DFT results

three-coordinated O vacancy next to the Al dopant in the HfO2 layer of a HfO2 (4 nm)/SiO2 (2.7 nm) stack by VASP (HSE06 single points, Freysoldt) → binding energy 1.26 eV, program/erase window 3.80 V, log10 of the retention time in seconds 2.01, log₁₀(t_erase/s) -3.43